GGA-PBEsol gives osmium dioxide [#60] a ρ of 11.98 g/cm³ and an electronic DOS g(EF) of 0.44 per eV per atom. As measured, OsO2 (P42/mnm) has a density of 11.37 g/cm³ (294.55 K, brown form). r²SCAN predicts that CmPdAl [#189] has an atomic volume of 20.4 Å³/atom. r2SCAN+rVV10 gives NiMn2Se3 (nickel manganese selenide) [#193] a ρ of 6.06 g/cm³, a ΔE vs. competing phases of 66 meV atom⁻¹ and a cohesive energy of 3.99 eV atom⁻¹. HSE predicts that Os2HfSn intermetallic [#225] has a theoretical minimum vertical gap between the valence and conduction bands of 1.13 eV. DD-r2SCANH with spin-orbit coupling gives TlPt2S3 (thallium platinum sulfide) [#166] a theoretical band gap Eg of 1.32 eV. r²SCAN gives Sr2(SO4)F2 [I-42m] a theoretical minimum vertical gap between the valence and conduction bands of 5.86 eV. a study of an altermagnet's splitting in HSE06 (with r2SCAN's k-mesh correction) gives NiSb2O4 [P42/mbc] (remark: from a coarse k-mesh) a mean altermagnetic spin-splitting energy calculated with the HSE06 hybrid functional of 0.028 eV. r²SCAN gives Ni4BeAs (nickel beryllium arsenide) [#174] a ρ of 8.24 g/cm³, a ΔE vs. competing phases of 57 meV atom⁻¹, a cohesive energy of 4.44 eV atom⁻¹ and an electronic DOS g(EF) of 0.56 per eV per atom.